DFT results

cubic potassium chlorate(VII) (F-43m) by r2SCAN meta-GGA => density 2.22 g/cm³, energy above competing phases 104 meV/atom, cohesive energy 2.88 eV/atom [expt.: density 2.177 g/cm³ (cubic, 613 K, X-ray density, X-ray powder diffraction)]